Computed values

| crystal | space group | system | theory | remark | net magnetic moment [μB/atom] | expt. |
|---|---|---|---|---|---|---|
| La6MnZnN2 | I4/mmm | +2.4% biaxial strain in the (110) plane | PBEsol+SOC | - | 0.37 | - |
| γ′-tetranickel nitride | - | ε$_{biax}$ = +2.4% in the (001) plane, all other strains zero | WC | - | 0.31 | - |
| PtNi3O6 | R3 | +1% biaxial strain in the (0001) plane | AM05 | - | 0.00 | - |
| MnCo$_{4}$Al$_{2}$In intermetallic | Pmmm, orthorhombic | - | LDA | - | 0.58 | - |
| vanadium disulfide | R$\bar{3}$m, rhombohedral | - | optB86b-vdW | - | 0.00 | - |
| Y$_{2}$TiIn$_{2}$ intermetallic | Immm, orthorhombic | - | PBEsol | doubtful: two programs disagree under PBEsol | 0.34 | - |
| YMn2Si2 | Fmmm | - | LDA | - | 0.70 | - |
| FeMn$_{2}$CoAl$_{2}$ intermetallic | I4/mmm, tetragonal | - | HSEsol | - | 2.02 | - |
| NaLi$_{2}$MoF$_{6}$ (sodium lithium molybdenum fluoride) | R$\bar{3}$, rhombohedral | [0001] axis strained uniaxially by +3% | optB88-vdW | - | 0.30 | - |
| FeZnSn$_{2}$O$_{6}$ (iron zinc tin oxide) | R3, rhombohedral | - | LDA | - | 0.41 | - |
| TaRu$_{2}$Cu intermetallic | I$\bar{4}$m2, tetragonal | keeping the TaRu$_{2}$Pt lattice | PBEsol+SOC | - | 0.08 | - |
| VRuIr$_{2}$O$_{8}$ (vanadium ruthenium iridium oxide) | Immm, orthorhombic | - | PBEsol | - | 0.04 | - |
| TiVZn$_{4}$ intermetallic | F$\bar{4}$3m, cubic | - | r²SCAN | not the ground state | 0.45 | - |
| Fe$_{2}$CoZn intermetallic | P4mm, tetragonal | - | PBEsol+SOC | - | 1.59 | - |
| MnWB4 | Immm | - | PBEsol | - | 0.45 | - |
| SmNi₂P₂ | Fmmm, #69 | +1% (001) biaxial strain | HSE03 | - | 0.00 | - |
| RbErTe2 | R-3m | - | PBEsol+SOC | - | 0.66 | - |
| spinel nickel germanate | - | P = 4 GPa | MS-B86bl | - | 0.57 | - |
| Cd$_{2}$MnS$_{3}$ (cadmium manganese sulfide) | P6$_{3}$mc, hexagonal | biaxially strained by +3% in the (11$\bar{2}$0) plane | PBEsol+SOC | not the ground state | 0.83 | - |
| GdCuMnGe$_{2}$ (gadolinium copper manganese germanide) | I$\bar{4}$m2, tetragonal | biaxially strained by -3.6% in the (100) plane | HSE06 | - | 2.23 | - |
| TiAg intermetallic | Pmma, orthorhombic | - | r²SCAN | - | 0.66 | - |
| ilmenite-type sodium manganese trichloride | - | biaxially strained by +3% in the (11$\bar{2}$0) plane | PBEsol | - | 1.00 | - |
| NiAs-type chromium monotelluride | - | - | LDA | - | 1.48 | saturation moment per atom 1.2 μB (hexagonal pyrrhotite structure, 0 K) |
| Nd$_{2}$W$_{2}$O$_{9}$ (neodymium tungsten oxide) | P$\bar{1}$, triclinic | - | PBEsol | - | 0.46 | - |